Calculated properties

Compound	Space group	Functional	Result
HfZr3	Pmm2, No. 25	PET-OMAD-S (machine-learned potential)	arithmetic mean of the Voigt and Reuss shear moduli 34.15 GPa; Young's modulus (Voigt–Reuss–Hill average) 91.07 GPa; polycrystalline Poisson's ratio ν (Hill average) 0.334; polycrystalline longitudinal elastic wave velocity v_l 4.027 km/s; v_t (polycrystal) 2.012 km/s; Debye temperature from elastic constants 238.9 K
Rb2Ga2SeTe3	C2, No. 5	SevenNet-l3i5 (machine-learned potential)	arithmetic mean of the Voigt and Reuss shear moduli 6.79 GPa; Young's modulus (Voigt–Reuss–Hill average) 17.99 GPa; polycrystalline Poisson's ratio ν (Hill average) 0.325; polycrystalline longitudinal elastic wave velocity v_l 2.479 km/s; v_t (polycrystal) 1.262 km/s; Debye temperature from elastic constants 125.7 K
Ba2CaB2Se4S2	P-1	SevenNet-l3i5+D3(BJ) (machine-learned potential)	arithmetic mean of the Voigt and Reuss shear moduli 13.93 GPa; Young's modulus (Voigt–Reuss–Hill average) 36.96 GPa; Γ-point frequency of the computational cell's topmost phonon branch 844.5 cm-1; mixing enthalpy with respect to C2/m Ba2CaB2S6 and C2/m Ba2CaB2Se6 -2.339 meV/atom; polycrystalline Poisson's ratio ν (Hill average) 0.326; polycrystalline longitudinal elastic wave velocity v_l 3.589 km/s
SrCaNBr	P2/m	PET-OMAD-S (machine-learned potential)	arithmetic mean of the Voigt and Reuss shear moduli 33.27 GPa; Young's modulus (Voigt–Reuss–Hill average) 82.06 GPa; Γ-point frequency of the computational cell's topmost phonon branch 425.2 cm-1; mixing enthalpy with respect to R-3m Sr2NBr and R-3m Ca2NBr 23.45 meV/atom; polycrystalline Poisson's ratio ν (Hill average) 0.233; polycrystalline longitudinal elastic wave velocity v_l 4.777 km/s